crystal	space group	system	method	result
Sn7Mn2Cd7Ag16Te24S6I2	Cm	-	HSE	theoretical least direct gap 0.74 eV
SnCdCu2Se2S2	C2	-	HSE	theoretical least direct gap 0.95 eV; density 5.21 g/cm³; energy above competing phases 3 meV/atom
BaGeSiO5	Pna21	-	HSE	theoretical least direct gap 5.85 eV; density 4.13 g/cm³; energy above competing phases 21 meV/atom
In17GdGeSe8S9	R3m	-	HSE	theoretical least direct gap 1.13 eV
GaMgAsSe	Pmn21	-	GGA-PBEsol	theoretical least direct gap 1.14 eV
Cu2ScGaO4	P2/m	-	HSE	theoretical least direct gap 3.06 eV; density 5.33 g/cm³; energy above competing phases 36 meV/atom
Al2BeSiN4	I-4	-	HSE	theoretical least direct gap 4.68 eV
Ba3Ca4H12Cl2	P-6	-	HSE	theoretical least direct gap 4.21 eV; theoretical band gap with spin-orbit coupling 4.16 eV
SnTiHf2O8	P2	-	HSE	theoretical least direct gap 5.04 eV; theoretical band gap with spin-orbit coupling 4.97 eV
ScMn2SbO6	C2/c	-	r2SCAN+U	theoretical least direct gap 2.08 eV; theoretical band gap with spin-orbit coupling 2.08 eV
SnIn2CdN4	Pmn21	-	HSE	theoretical least direct gap 0.77 eV; theoretical band gap with spin-orbit coupling 0.77 eV
PbSrCs2F6	Cmcm	no spin	HSE	theoretical least direct gap 4.74 eV; density 4.79 g/cm³